Computed values

Calculations on the gas-phase dissociative ionization e⁻ + Ir(hfac)(C2H4)2 → Ir(C2H4)2 + hfac⁺ (rearranged) + 2 e⁻ (hfac: hexafluoroacetylacetonato) with PBE0-D3(BJ)//ωB97X-D3(BJ) (remark: not checked against measurements) yield a thermochemical threshold at 0 K of 14.09 eV. Calculations on the gas-phase dissociative ionization e⁻ + Hhfac → CF3C(O)CHC(CF2)OH⁺ + F + 2 e⁻ (parent molecule: hexafluoroacetylacetone (enol)) with r²SCAN-D4//ωB97X-D3(BJ) yield a thermochemical threshold at 0 K of 13.24 eV. With B2GP-PLYP-D3(BJ)//ωB97X-D3(BJ), we obtain for the gas-phase dissociative electron attachment e⁻ + SeMe(SH) → SeMe⁻ + SH (remark: not checked against measurements) a thermochemical threshold at 0 K of 0.68 eV. With ωB97M-V//ωB97X-D3(BJ), we obtain for the polar dissociation of an isolated AlFCl2 molecule to AlFCl⁺ and Cl⁻ by electron impact (remark: not checked against measurements) a thermochemical threshold at 0 K of 9.55 eV. Calculations on the gas-phase dissociative electron attachment e⁻ + PH2(NH2) → PH(NH2) + H⁻ with CCSD(T)//ωB97X-D3(BJ) (remark: not checked against measurements; a structure keeps a stray imaginary mode) yield a thermochemical threshold at 0 K of 2.46 eV. With CCSD(T)//ωB97X-D3(BJ), we obtain for the gas-phase dissociative ionization e⁻ + GeH3Cl → GeH2Cl⁺ + H + 2 e⁻ (remark: not checked against measurements) a thermochemical threshold at 0 K of 11.53 eV. Calculations on the gas-phase dissociative electron attachment e⁻ + IrMe(CO)4 → Ir(CO)4⁻ + CH3 with ωB97M-V//ωB97X-D3(BJ) (remark: not checked against measurements) yield a thermochemical threshold at 0 K of -0.43 eV. Calculations on the gas-phase ion-pair formation e⁻ + AsMe2(NHMe) → AsMe(NHMe)⁺ + CH3⁻ + e⁻ with PBE0-D3(BJ)//ωB97X-D3(BJ) (remark: not checked against measurements) yield a thermochemical threshold at 0 K of 9.19 eV.